DFT-r2SCAN gives rhombohedral Zr3B4N (R-3m) a ρ of 6.39 g/cm^3, a formation energy ΔE_cp relative to the most competing phases of 34 meV atom⁻¹ and a N(E_F) of 0.20 per eV per atom. DFT-r2SCAN gives tetragonal sodium zinc oxide (NaZn2O2) (I4/mmm) a ρ of 3.98 g/cm^3, a formation energy ΔE_cp relative to the most competing phases of 474 meV atom⁻¹, a cohesive energy E_c of 2.91 eV/atom and a N(E_F) of 0.17 per eV per atom. DFT-r2SCAN predicts that wollastonite-2M (CaSiO3) has a ρ of 2.91 g/cm^3, a formation energy ΔE_cp relative to the most competing phases of -28 meV atom⁻¹ and a cohesive energy E_c of 6.33 eV/atom. In the lab, it shows a density of 2.922 g/cm³ (wollastonite-2M (parawollastonite), natural near-ideal sample). r2SCAN+rVV10 predicts that tetragonal BeB2S4 (I-4) has a ρ of 2.69 g/cm^3, a formation energy ΔE_cp relative to the most competing phases of 3 meV atom⁻¹ and a cohesive energy E_c of 4.79 eV/atom. r2SCAN+U+rVV10 gives tetragonal copper nickel oxide (CuNi3O4) (I4/mcm) a ρ of 6.88 g/cm^3 and a formation energy ΔE_cp relative to the most competing phases of 26 meV atom⁻¹. r2SCAN+rVV10 gives tetragonal YOI (P4/nmm) a ρ of 5.44 g/cm^3, a formation energy ΔE_cp relative to the most competing phases of -121 meV atom⁻¹ and a cohesive energy E_c of 5.93 eV/atom. DFT-r2SCAN gives Ti4Ir3 (I4/mmm) a ρ of 12.07 g/cm^3, a formation energy ΔE_cp relative to the most competing phases of 49 meV atom⁻¹, a cohesive energy E_c of 6.56 eV/atom and a N(E_F) of 0.76 per eV per atom. DFT-r2SCAN predicts that monoclinic cesium bismuth sulfide (CsBiS2) (C2/c) has a ρ of 4.41 g/cm^3, a formation energy ΔE_cp relative to the most competing phases of 26 meV atom⁻¹ and a cohesive energy E_c of 3.09 eV/atom.